According to DD-PBE0 on HSE06 geometries, P on Si's site next to interstitial H in ZrSiO4 (I41/amd) (charge -1, spin 1/2, about C1 symmetry) (remark: this charge is never the stable one) has a net unpaired spin on all hydrogen atoms combined of 0.00 electrons, a net unpaired spin on all oxygen atoms combined of 0.21 electrons, a net unpaired spin on all phosphorus atoms combined of 0.01 electrons, a net unpaired spin on all silicon atoms combined of 0.02 electrons and a net unpaired spin on all zirconium atoms combined of 0.76 electrons.
At the GGA-PBEsol level, randomly distributed substitutional Ti on Sc sites in cubic scandium trialuminide (Al3Sc) (Pm-3m, No. 221) (5.8 defects per 100 lattice sites, i.e. 23% of the Sc sublattice) shows a Fermi-level DOS per atom of 0.34 states/(eV atom).
According to r2SCAN ΔSCF on r2SCAN+rVV10 geometries, a surface Al atom (bonded to 3 O, and to N of the adsorbate; 2.2 Å below the adsorbate-free surface's top heavy atom) beside the adsorbed product of the step O-H* + Zr(NMe2)4 → O-Zr(NMe2)3* + HNMe2 on chlorinated α-Al2O3(0001), with 5.1 terminal Cl and 5.1 bridging OH per nm² (adsorbate coverage of 0.73 per nm²) (remark: its lab check passed, but had no case like this; the product may have lower forms) has a ΔBE(Al 2p3/2) vs. the substrate peak of -0.29 eV, a ΔBE_initial(Al 2p3/2) vs. substrate peak of -0.37 eV and a final-state contribution to the Al 2p3/2 core-level shift relative to the substrate peak of 0.08 eV.
At the r2SCAN+rVV10 level, the band of the antisymmetric N-C stretch of CH3 bonded to N (mixed with the rock of CH3 bonded to N; the lower in wavenumber of 2 such; 2 modes per cell) at the reacting site after the step Ti(NMe2)4 → Ti(NMe2)3* + NMe2* on Ru(0001) + 1/4 ML O (hcp hollows, 2×2) (1.0 nm² supercell) (remark: such values missed their lab check in r2SCAN+rVV10; the product may have lower forms) shows a lowest harmonic frequency in the band of 1036 cm-1 and a max. harmonic freq. in the band of 1042 cm-1.
At the HSE06 on r2SCAN geometries level, a Ga atom (bonded to 5 O; 2.77 Å from the defect) at interstitial H (charge -1; as H on metal; nearest metals Ga at 1.6 Å, Ga at 1.7 Å, Ga at 2.8 Å, Ga at 3.0 Å and Ga at 3.1 Å) in amorphous oxide of Ga and Zn in the atomic ratio 5:1 (remark: such values missed their lab check; a learned potential made the glass; usually not the lowest form at this charge) shows a C_Q (e²qQ/h) of ⁷¹Ga of -11.2 MHz.
According to r2SCAN ΔSCF on r2SCAN+rVV10 geometries, a surface Ta atom (bonded to H and 5 N; 0.5 Å below the adsorbate-free surface's top heavy atom) beside reacted HI (split into I (on Ta) and H (on Ta)) on bare cubic TaN(100), distorted (coverage 0.65 per nm²) (remark: its lab check passed, but had no case like this; the thin slab distorts; the surface is metastable, as it has a lower form; the slab is probably too thin, so it may be 0.4 eV off; its calibration, in a metal, may not carry over; other products may be lower) has a Ta 4f7/2 binding energy (referenced to the Fermi level, calibrated to one measured line) of 23.85 eV.
At the HSE06-D3(BJ) on r2SCAN+rVV10 geometries level, a parallel bilayer of Bi2Te3 in AbCaB AbCaB stacking (stacking sequence read from the bottom up, capital letters denote anions) (remark: not checked against measurements; sensitive to the layer spacing, which this method didn't relax) shows an energy relative to AbCaB CaBcA stacking of 74.70 meV per unit cell.
At the PBEsol on HSE06 geometries level, the Al_{Hf}–Al_{Hf} complex in polar orthorhombic hafnium(IV) oxide (Pca21, No. 29) (charge -1, spin 1/2, about C1 symmetry, nucleus: O with 1 Al at 2.03 Å, 2 Hf at 2.05 to 2.16 Å and 1 O at 2.23 Å, 2.23 Å from the atom with the most spin) (remark: this charge is never the stable one; the electron may be partly the host's own) shows a ¹⁷O hyperfine coupling (Axx + Ayy + Azz)/3 of -47.1 MHz, a ¹⁷O anisotropic hfi parameter (A∥ − a)/2 of -43.6 MHz, a ¹⁷O quadrupolar coupling constant CQ of -3.36 MHz and a spin-up minus spin-down electron count in the atom's Voronoi cell of 0.277 electrons.